Calculated properties

crystal & space group & system & functional & remark & calculated band gap [eV] \\
\hline
trigonal AgLi2LaP2 (silver lithium lanthanum phosphide) & P-3m1, No. 164 & +3% [0001] uniaxial strain & HSE06 hybrid DFT & doubtful: the k-points may have missed a band edge, or a crossing of bands & 0.80 \\